{"compound": "rhombohedral TlCO3", "space_group": "R-3", "method": "r2SCAN+rVV10", "net magnetic moment [μB per atom]": 0.0}
{"compound": "orthorhombic Li2C2", "space_group": "Immm", "method": "r2SCAN+rVV10", "mean surface energy of the equilibrium shape [J/m²]": 0.49, "share of the equilibrium shape on its main form of face [%]": 58, "flatness of the equilibrium shape": 1.09, "elongation of the equilibrium shape": 1.33, "sphericity of the equilibrium shape": 0.83, "formation energy of a 5 nm particle [eV per atom]": -0.016}
{"compound": "monoclinic Sb2P9", "space_group": "C2/c", "method": "vdW-DF3-opt2", "volume [Å³ per atom]": 24}
{"compound": "orthorhombic CaGe2O5", "space_group": "Pbca", "method": "r²SCAN", "shear modulus [GPa]": 60, "Young's modulus [GPa]": 155}
{"compound": "Cr2MnGeC6Te2", "space_group": "P3m1", "method": "r²SCAN", "largest atomic moment [μB]": 3.53, "magnetisation [T]": 0.20, "size of the spin polarisation at Fermi level [%]": 6, "lead of parallel spins over the best other order [meV per magnetic atom]": -87.7}
{"compound": "Pt2GaO6", "space_group": "P42/mnm", "system": "(100) surface", "method": "GGA-PBEsol", "surface energy [J/m²]": 1.8}
{"compound": "monoclinic BaSn2O5", "space_group": "C2/c", "method": "HSE", "formation energy [eV per atom]": -2.0}
{"compound": "rhombohedral Ba7V4O17", "space_group": "R-3m", "method": "HSE", "theoretical least direct gap [eV]": 4.74, "density [g/cm³]": 4.68, "energy above competing phases [meV/atom]": 65}
{"compound": "rhombohedral Ba2Ni9B6", "space_group": "R-3c", "method": "r²SCAN", "net magnetic moment [μB per atom]": 0.0}
{"compound": "triclinic Zr15WO9N16", "space_group": "P1", "system": "neutral vacancy on the N sublattice, N-rich growth conditions", "method": "r²SCAN", "formation energy [eV]": 2.0}
{"compound": "orthorhombic KGaHf2O6", "space_group": "Cmcm", "method": "r2SCAN+rVV10", "shear modulus [GPa]": 37, "Young's modulus [GPa]": 94}
{"compound": "tetragonal Fe2Co", "space_group": "P4/mmm", "system": "(110) surface", "method": "r²SCAN", "surface energy [J/m²]": 2.7}